compound, case, functional, remark, shortest O_ads–Ti_surf bond distance [Å]
H₂O₂ adsorbate on the Ti-terminated face of bare TiN(111), "coverage 1.08 per nm², reacted: split into 2 × OH (on Ti), 1 O-O bond opened", r2SCAN+rVV10, the slab's magnetism is unchecked; the slab's magnetism is probably much exaggerated, 2.11